crystal; case; method; remark; smallest bond length d(O–Al) [Å]; maximum bond distance r_max(O–Al) [Å]; oxygen–aluminum bond distance to the adsorbate [Å]
chlorinated alpha-Al2O3 (0001) with 5.1 terminal Cl per nm² plus 5.1 bridging OH per nm²; "surface O atom (bonded to 3 Al, and to Al of the adsorbate; 2.6 Å below the adsorbate-free surface's top heavy atom; one of 2 alike) beside the adsorbed product of the step O-H* + AlMe2(OiPr) → O-AlMe(OiPr)* + CH4, surface concentration Γ = 0.73 nm⁻²"; r²SCAN+rVV10; the product may have lower forms; 1.85; 2.08; 1.89